Simulation summary

[r²SCAN+rVV10] face-centered cubic Au (111) on top of mullite-type Bi2Al4O9 (010): smallest cross-interface atomic separation = 2.62 Å, interfacial dipole = 1.10 eV
[r²SCAN+rVV10] orthorhombic MoO3 (100) on top of tetragonal Ga2Te5 (101): work of separation = 0.197 J/m², smallest cross-interface atomic separation = 2.12 Å, interfacial dipole = 0.986 eV
[r²SCAN] TaN (tantalum nitride) (P-62m, #189): calculated Eg = 0.00 eV [lab value: band gap 0 eV (ε, hexagonal, a metal, no gap)]
[r²SCAN+rVV10] tetragonal SnO2 (100) on top of cubic CaO (100): work of separation = 0.524 J/m², smallest cross-interface atomic separation = 2.60 Å, interfacial dipole = 1.56 eV